DFT results

With r2SCAN, we obtain for La3SbO7 (Cmcm) a shear modulus μ of 69 GPa and an E of 175 GPa.
Calculations on CoNbO₄ (I4₁md, tetragonal) with r2SCAN+rVV10 yield a shear modulus μ of 109 GPa and an E of 285 GPa.
With r2SCAN+U, we obtain for Mg2FeO4 (Cmmm) a shear modulus μ of 93 GPa and an E of 228 GPa.
With r2SCAN+rVV10, we obtain for SrCaMgAs2 (Cmc21) a shear modulus μ of 31 GPa and an E of 76 GPa.